We ran rev-vdW-DF2 with HSE06 band edges on As incorporated on the O sublattice in tetragonal rutile O2Sn (atoms exchanged with reservoirs of the pure elements) (remark: an unsure finite-size correction; not checked against measurements) and found that its formation energy ΔEf with the Fermi level at the center of the bandgap is 3.02 eV and its lowest-formation-energy charge state at midgap is 5 e. When CH3 adsorbate on the Si-terminated (111) surface of CoSi2 precovered with 3.4 C₂H₅C₅H₄ per nm² (lateral cell area: 1.49 nm²) is calculated with r²SCAN+rVV10//rev-vdW-DF2 (remark: the same calculation in rev-vdW-DF2 missed its lab check on clean surfaces; the layer has a lower arrangement that the search missed; the clean surface's cell may differ in width), the change in adsorption energy relative to the clean surface (positive = weaker binding) is 0.18 eV. When the reactant complex of the gas-phase protolysis Rh(MeCp)(chd) + HCOOH → Rh(HCOO)(chd) + MeCpH (singlet; MeCpH: 1-methylcyclopentadiene, chd: 1,3-cyclohexadiene) is calculated with ωB97X-D3(BJ), the scissile Rh–C bond distance is 2.20 angstrom, the Mayer bond order (MBO) of the Rh–C bond cleaved during the reaction is 1.88, the scissile H–O bond distance is 0.99 angstrom, the Mayer bond order (MBO) of the H–O bond cleaved during the reaction is 0.90, the r(Rh–O) for the bond made in the reaction is 3.50 angstrom and the MBO(Rh–O) for the bond formed during the reaction is 0.00. We ran r²SCAN + a Boltzmann size-effect model on LiIr3 (space group Imm2) ((010) top surface, current along [100], single crystal with fully diffuse surfaces) (remark: not checked against measurements; its bulk resistivity comes from a calculation that missed its lab check) and found that its electrical resistivity at T = 295 K for a square cross-section interconnect line with 5 nm width is 13.6 μΩ cm, its electrical resistivity at T = 295 K for a square cross-section interconnect line with 10 nm width is 11.4 μΩ cm and its electrical resistivity at T = 295 K for a square cross-section interconnect line with 20 nm width is 10.2 μΩ cm.